First-principles data

| crystal | functional | shortest interatomic distance to Ag at the equilibrium adsorption site (lowest in energy) [angstrom] | adatom height at the lowest-energy site, relative to the outermost atom of the clean surface [angstrom] | q_Bader at the most stable adsorption site [e] | abs(ms) of the adatom from Hirshfeld partitioning, lowest-energy adsorption site [μB] | hcp-hollow energy minus fcc-hollow energy [eV] |
|---|---|---|---|---|---|---|
| one Ti adatom on strained Ag(111) (εxx = εyy = +3%) | r²SCAN+rVV10 | 2.72 | 2.01 | 0.83 | 2.43 | -0.011 |